Relaxed structures from a DFT study of these cases:
- Os (P63/mmc)
- pseudomorphic Os on bare cubic TaN(100)

They can include metastable forms and reference structures, such as a clean host or a free molecule. Learned potentials proposed many of the starting structures, and made any amorphous part.

Whole layers (N3OsTa3, net moment 0.8 μB), relaxed in r2SCAN+rVV10 with the first 2 atoms held:
7
Lattice="3.1022 0 0 0 3.1022 0 0 0 26.5" pbc="T T F"
Ta 0 0 2
N 1.551 1.551 2
N 0 0 4.178
Ta 1.551 1.551 4.152
N 1.551 1.551 6.324
Ta 0 0 6.881
Os 0 0 9.126

Whole layers (N3OsTa3), relaxed in r2SCAN+rVV10 with the first 2 atoms held:
7
Lattice="3.1022 0 0 0 3.1022 0 0 0 26.5" pbc="T T F"
Ta 0 0 2
N 1.551 1.551 2
Ta 1.161 1.941 4.114
N 2.704 0.4 4.461
N 1.163 1.941 6.329
Ta 2.709 0.394 6.736
Os 1.145 1.96 8.362

Whole layers (N3OsTa3, net moment 0.4 μB), relaxed in r2SCAN+rVV10 with the first 2 atoms held:
7
Lattice="3.1022 0 0 0 3.1022 0 0 0 26.5" pbc="T T F"
Ta 0 0 2
N 1.551 1.551 2
N 3.097 0 4.173
Ta 1.549 1.551 4.183
N 1.56 1.551 6.258
Ta 0.023 0 7.073
Os 0.612 1.552 8.928

Whole layers (N3OsTa3), relaxed in r2SCAN+rVV10 with the first 2 atoms held:
7
Lattice="3.1022 0 0 0 3.1022 0 0 0 26.5" pbc="T T F"
Ta 0 0 2
N 1.551 1.551 2
Ta 1.161 1.161 4.114
N 2.703 2.703 4.46
N 1.162 1.162 6.33
Ta 2.709 2.709 6.736
Os 1.144 1.144 8.363

Whole layers (N3OsTa3), relaxed in r2SCAN+rVV10 with the first 2 atoms held:
7
Lattice="3.1022 0 0 0 3.1022 0 0 0 26.5" pbc="T T F"
Ta 0 0 2
N 1.551 1.551 2
Ta 1.941 1.941 4.115
N 0.399 0.399 4.461
N 1.941 1.941 6.329
Ta 0.394 0.394 6.736
Os 1.959 1.959 8.363

Whole layers (N3OsTa3), relaxed in PBEsol with the first 2 atoms held:
7
Lattice="3.1022 0 0 0 3.1022 0 0 0 26.5" pbc="T T F"
Ta 0 0 2
N 1.551 1.551 2
Ta 1.55 1.55 4.099
N 3.101 3.101 4.271
N 1.55 1.55 6.255
Ta 3.101 3.101 6.634
Os 1.549 1.549 8.255

Whole layers (N3OsTa3), relaxed in rev-vdW-DF2 with the first 2 atoms held:
7
Lattice="3.1022 0 0 0 3.1022 0 0 0 26.5" pbc="T T F"
Ta 0 0 2
N 1.551 1.551 2
Ta 1.551 1.551 4.117
N 0 0 4.324
N 1.551 1.551 6.31
Ta 0 0 6.71
Os 1.551 1.551 8.347

Whole layers (N3OsTa3), relaxed in rev-vdW-DF2 with the first 2 atoms held:
7
Lattice="3.1022 0 0 0 3.1022 0 0 0 26.5" pbc="T T F"
Ta 0 0 2
N 1.551 1.551 2
Ta 1.898 1.898 4.135
N 0.358 0.358 4.482
N 1.908 1.908 6.368
Ta 0.358 0.358 6.756
Os 1.917 1.917 8.409

Whole layers (N3OsTa3), relaxed in RPBE with the first 2 atoms held:
7
Lattice="3.1022 0 0 0 3.1022 0 0 0 26.5" pbc="T T F"
Ta 0 0 2
N 1.551 1.551 2
Ta 1.551 1.551 4.135
N 0 0 4.381
N 1.551 1.551 6.39
Ta 0 0 6.81
Os 1.551 1.551 8.459

Whole layers (N3OsTa3), relaxed in RPBE with the first 2 atoms held:
7
Lattice="3.1022 0 0 0 3.1022 0 0 0 26.5" pbc="T T F"
Ta 0 0 2
N 1.551 1.551 2
Ta 1.905 1.905 4.256
N 0.357 0.357 4.791
N 1.909 1.909 6.633
Ta 0.36 0.36 7.017
Os 1.917 1.917 8.704

Whole layers (N3Os2Ta3, net moment 0.8 μB), relaxed in r2SCAN+rVV10 with the first 2 atoms held:
8
Lattice="3.1022 0 0 0 3.1022 0 0 0 26.5" pbc="T T F"
Ta 0 0 2
N 1.551 1.551 2
Ta 1.545 1.555 4.141
N 3.094 0.005 4.205
N 1.568 1.53 6.309
Ta 0.025 3.073 6.858
Os 0.58 2.511 9.206
Os 2.14 0.951 10.51

Whole layers (N3Os2Ta3, net moment 1.1 μB), relaxed in r2SCAN+rVV10 with the first 2 atoms held:
8
Lattice="3.1022 0 0 0 3.1022 0 0 0 26.5" pbc="T T F"
Ta 0 0 2
N 1.551 1.551 2
Ta 1.947 1.947 4.177
N 0.387 0.387 4.719
N 1.925 1.925 6.599
Ta 0.375 0.375 6.835
Os 1.928 1.928 8.697
Os 0.376 0.376 10.105

Whole layers (N3Os2Ta3, net moment 0.8 μB), relaxed in PBEsol with the first 2 atoms held:
8
Lattice="3.1022 0 0 0 3.1022 0 0 0 26.5" pbc="T T F"
Ta 0 0 2
N 1.551 1.551 2
Ta 1.892 1.892 4.159
N 0.332 0.332 4.678
N 1.868 1.868 6.567
Ta 0.318 0.318 6.78
Os 1.87 1.87 8.646
Os 0.319 0.319 10.016

Whole layers (N3Os2Ta3, net moment 0.8 μB), relaxed in rev-vdW-DF2 with the first 2 atoms held:
8
Lattice="3.1022 0 0 0 3.1022 0 0 0 26.5" pbc="T T F"
Ta 0 0 2
N 1.551 1.551 2
Ta 1.892 1.892 4.202
N 0.328 0.328 4.772
N 1.87 1.87 6.669
Ta 0.319 0.319 6.889
Os 1.87 1.87 8.774
Os 0.319 0.319 10.187

Whole layers (N3Os2Ta3, net moment 1.1 μB), relaxed in RPBE with the first 2 atoms held:
8
Lattice="3.1022 0 0 0 3.1022 0 0 0 26.5" pbc="T T F"
Ta 0 0 2
N 1.551 1.551 2
Ta 1.799 1.799 4.237
N 0.225 0.225 4.917
N 1.773 1.773 6.876
Ta 0.223 0.223 7.065
Os 1.775 1.775 8.993
Os 0.223 0.223 10.451

Whole layers (N3Os3Ta3, net moment 1.8 μB), relaxed in r2SCAN+rVV10 with the first 2 atoms held:
9
Lattice="3.1022 0 0 0 3.1022 0 0 0 26.5" pbc="T T F"
Ta 0 0 2
N 1.551 1.551 2
Ta 1.539 1.562 4.145
N 3.088 0.014 4.198
N 1.551 1.55 6.308
Ta 0.009 3.092 6.884
Os 0.554 2.54 9.147
Os 2.175 0.918 10.766
Os 0.615 2.478 12.11

Whole layers (N3Os3Ta3), relaxed in PBEsol with the first 2 atoms held:
9
Lattice="3.1022 0 0 0 3.1022 0 0 0 26.5" pbc="T T F"
Ta 0 0 2
N 1.551 1.551 2
Ta 1.919 1.919 4.149
N 0.371 0.371 4.607
N 1.904 1.904 6.45
Ta 0.354 0.354 6.754
Os 1.909 1.909 8.534
Os 0.355 0.355 10.231
Os 1.907 1.907 11.394

Whole layers (N3Os3Ta3), relaxed in rev-vdW-DF2 with the first 2 atoms held:
9
Lattice="3.1022 0 0 0 3.1022 0 0 0 26.5" pbc="T T F"
Ta 0 0 2
N 1.551 1.551 2
Ta 1.918 1.918 4.218
N 0.363 0.363 4.765
N 1.906 1.906 6.596
Ta 0.356 0.356 6.91
Os 1.91 1.91 8.705
Os 0.356 0.356 10.453
Os 1.908 1.908 11.654

Whole layers (N3Os3Ta3, net moment 1 μB), relaxed in RPBE with the first 2 atoms held:
9
Lattice="3.1022 0 0 0 3.1022 0 0 0 26.5" pbc="T T F"
Ta 0 0 2
N 1.551 1.551 2
Ta 1.882 1.882 4.259
N 0.321 0.321 4.867
N 1.868 1.868 6.737
Ta 0.317 0.317 7.041
Os 1.871 1.871 8.856
Os 0.313 0.313 10.696
Os 1.865 1.865 12.031
